Computed values

According to TASK, rhombohedral Ir4Sb3AsS4 in R3 has an orientationally averaged effective hole mass (harmonic average) of 0.460 m₀.
According to N12, a neutral Mn vacancy in BaMg2MnSe4 in P21/m (32-atom cell) (remark: doubtful: the moment doesn't fit the electron count, so bands are partly filled on this k-mesh) has a cell spin magnetic moment of 4.229 μ_B and a maximum atom-resolved spin moment of 3.630 μ_B.
At the WC level, orthorhombic AlZn2NO2 in Cmc2_1 shows an orientationally averaged effective hole mass (harmonic average) of 0.956 m₀.
According to MACE-MPA-0+D3(BJ) (machine-learned potential), neutral S_Sn in 2H-SnS2 (in the tin-rich limit, using a cell of 27 atoms) has a defect formation energy of 3.93 eV.
At the PBEsol+DMFT level, Ru4AlGe5 in Amm2 shows a computed energy gap of 0.00 eV.
According to r²SCAN, orthorhombic CuYSrSTe2 in Cmcm has a lowest photon energy hν with α ≥ 10 μm⁻¹ of 2.542 eV, a reflectivity R(λ = 589 nm) of 28.35 %, a refractive index n (λ = 589 nm) of 3.245, an extinction coefficient κ (λ = 589 nm) of 0.309, a refractive index n (λ = 193 nm) of 2.039 and an extinction coefficient κ (λ = 193 nm) of 1.941.
At the PBEsol level, Co5InAl4 in P4/mmm shows a ΔE_f of -0.46 eV per atom.
According to BLYP+D3, Cl_O (site 3 of 3) in monoclinic GeS2O8 in C2/m (substituted fraction x = 1/24) has a cell spin magnetic moment of 1 μ_B and a maximum atom-resolved spin moment of 0.377 μ_B.
At the r2SCAN+rVV10 level, neutral S_Se in hexagonal PbMgSSe in P-6m2 (supercell of 32 atoms) shows an average outward movement of the atoms coordinating the defect site of -0.077 Å and a largest host-atom relaxation distance of 0.285 Å.
At the HSE06 level, orthorhombic TlAg3Al2F10 (thallium silver aluminum fluoride) in Pmm2 shows a computed energy gap of 4.00 eV.
According to MS-B86bl, Hf_Zr (site 1 of 2) in monoclinic Al2ZnNiIr2Zr3 in Cm (substituted fraction x = 1/9) (remark: doubtful: it includes the strain energy of another functional's geometry) has a ΔE_sub of 0.02 eV.
According to optPBE-vdW, Au_Al in hexagonal Ti3AlC2 (titanium aluminum carbide) in P6_3/mmc (doped with 25% gold) has a mean density of states in a window of roughly ±0.4 eV centred on E_F of 0.397 states/eV per atom.
According to HSE06, the (0 1 0) surface of orthorhombic PbSn2Te3 (lead tin telluride) in Immm (12.7 Å thick film) has a computed energy gap of 0.99 eV.
At the PBEsol level, Ga_Al (site 1 of 3) in tetragonal Pt2NiAl3 intermetallic in P-4m2 (substituted fraction x = 1/12) shows a mean density of states in a window of roughly ±0.4 eV centred on E_F of 0.508 states/eV per atom.
According to PBEsol0, trigonal In5AlN6 (indium aluminum nitride) in P3m1 has a computed largest energy gap near the Fermi level of 1.479 eV and a computed energy gap between occupied and unoccupied states of 1.479 eV.
At the HSE06 level, the (0 0 1) surface of tetragonal W3Cr2 intermetallic in P4/mmm (7.6 Å thick film) shows a mean density of states in a window of roughly ±0.2 eV centred on E_F of 0.853 states/eV per atom.
At the MACE-MPA-0 (machine-learned potential) level, monoclinic SrTcO3 (strontium technetium oxide) in C2/m (remark: without LO-TO splitting) shows a maximum zone-center phonon frequency (no LO-TO splitting) of 689 cm-1.
At the r²SCAN level, the (11-20) surface of rhombohedral Ti2AlC (titanium aluminum carbide) in R3m (7.6 Å thick film) shows a mean density of states in a window of roughly ±0.2 eV centred on E_F of 0.723 states/eV per atom.
At the HSE06 level, neutral Hf_Ni in trigonal HfNi2As2 (hafnium nickel arsenide) in P-3m1 (supercell of 30 atoms) shows a mean density of states in a window of roughly ±0.4 eV centred on E_F of 0.308 states/eV per atom.
According to r²SCAN, neutral H_i in orthorhombic Au8Ag3In2 intermetallic in Cmmm (supercell of 26 atoms) has a largest host-atom relaxation distance of 0.124 Å.
At the r2SCAN+D3(BJ) level, neutral S_Mo in hexagonal MoNbS2Se2 in P-6m2 (24-atom simulation cell, with respect to the elemental phases) shows a defect formation energy of 4.82 eV.
According to OFR2, neutral V_Ta in tetragonal Sc2TaRh9 intermetallic in P4/mmm (supercell of 48 atoms) has a mean density of states in a window of roughly ±0.4 eV centred on E_F of 0.953 states/eV per atom.
At the HSE06 level, the (100) surface of K3F2Br in Immm (6.4 Å film) shows an average nearest-neighbour interatomic distance of 2.662 Å, an extent of the slab's atomic coordinates along the surface normal of 4.675 Å and a shortest nearest-neighbor distance of 2.490 Å.
According to r2SCAN+SOC, tetragonal Ti5TaIn4 intermetallic in P4/mmm has a mean density of states in a window of roughly ±0.4 eV centred on E_F of 0.865 states/eV per atom.